{"formula": "Rh2Au3Zn4", "sg": "P-3m1", "case": "neutral antisite Rh on the Au sublattice (Rh_Au) (next to 6 Rh and 8 Zn), vs. pure elements, 36 atoms/cell", "xc": "DFT-PBEsol", "energy of formation [eV]": -0.41}
{"formula": "Zr2NbPt9", "sg": "P4/mmm", "case": "neutral antisite Nb on the Pt sublattice (Nb_Pt) (site 2 of 4), vs. pure elements, 24 atoms/cell", "xc": "PET-OMat-S (machine-learned potential)", "energy of formation [eV]": 1.77}
{"formula": "Fr2KAgF6", "sg": "Fm-3m", "case": "neutral Li in an interstitial position (Li_i), vs. pure elements, 30 atoms/cell", "xc": "DFT-HSE06", "remark": "doubtful: it includes the strain energy of another functional's geometry", "energy of formation [eV]": -6.10}
{"formula": "Ge2Si3C3", "sg": "Pm", "case": "neutral Si-on-Ge antisite (site 2 of 2), 32-atom cell, from the pure elements", "xc": "PET-OMAD-S (machine-learned potential)", "energy of formation [eV]": -0.29}
{"formula": "sodium azide", "sg": "R-3m", "case": "neutral Na vacancy (V_Na), N-rich case, periodic cell with 32 atoms", "xc": "DFT-r2SCAN", "energy of formation [eV]": 3.79}
{"formula": "Y8GaTe4S3", "sg": "R-3m", "case": "neutral Y vacancy (V_Y) (3-fold site), vs. pure elements, 32 atoms/cell", "xc": "DFT-r2SCAN", "energy of formation [eV]": 1.33}
{"formula": "ordered In0.5Al0.5BP2", "sg": "Pmm2", "case": "neutral antisite Al on the P sublattice (Al_P) (site 2 of 3), vs. pure elements, 32 atoms/cell", "xc": "revTPSS", "remark": "doubtful: it includes the strain energy of another functional's geometry", "energy of formation [eV]": 1.10}
{"formula": "MgMo4Ir5", "sg": "P4/mmm", "case": "neutral Mg vacancy (V_Mg), vs. pure elements, 40 atoms/cell", "xc": "r²SCAN+SOC", "remark": "doubtful: it includes the strain energy of another functional's geometry", "energy of formation [eV]": 2.69}
{"formula": "ordered Zr0.5Ti0.5SiSe", "sg": "P4mm", "case": "neutral Ti vacancy (V_Ti), vs. pure elements, 48 atoms/cell", "xc": "r²SCAN+D3(BJ)-ATM", "remark": "doubtful", "energy of formation [eV]": 4.15}
{"formula": "Fe3Co2Pt3Ni4", "sg": "Pm", "case": "neutral antisite Fe on the Co sublattice (Fe_Co) (next to 4 Fe, 5 Ni and 3 Pt), vs. pure elements, 24 atoms/cell", "xc": "DFT-r2SCAN", "remark": "doubtful: it includes the strain energy of another functional's geometry", "energy of formation [eV]": 0.03}
{"formula": "La3Fe2Cu2Si4", "sg": "Immm", "case": "neutral B in an interstitial position (B_i), vs. pure elements, 33 atoms/cell", "xc": "SevenNet-l3i5 (machine-learned potential)", "energy of formation [eV]": 1.21}
{"formula": "CaZn3F8", "sg": "Cm", "case": "neutral F vacancy (V_F) (site 5 of 8), vs. pure elements, 36 atoms/cell", "xc": "DFT-r2SCAN", "energy of formation [eV]": 6.04}
{"formula": "Sc4CNSe2", "sg": "P2/m", "case": "neutral antisite N on the C sublattice (N_C), vs. pure elements, 32 atoms/cell", "xc": "r²SCAN+SOC", "remark": "doubtful: it includes the strain energy of another functional's geometry", "energy of formation [eV]": -1.87}
{"formula": "Hf3ZrN2", "sg": "P-3m1", "case": "neutral Zr interstitial, 36-atom cell, from the pure elements", "xc": "DFT-HSE06", "remark": "doubtful: it includes the strain energy of another functional's geometry", "energy of formation [eV]": 6.63}
{"formula": "CaLa2SnO", "sg": "P4/mmm", "case": "neutral O vacancy (V_O), vs. pure elements, 30 atoms/cell", "xc": "DFT-r2SCAN", "energy of formation [eV]": 6.80}
{"formula": "In2GaBAs4", "sg": "Pmm2", "case": "neutral Ga-on-B antisite, 32-atom cell, from the pure elements", "xc": "DFT-HSE06", "remark": "doubtful: it includes the strain energy of another functional's geometry", "energy of formation [eV]": -2.07}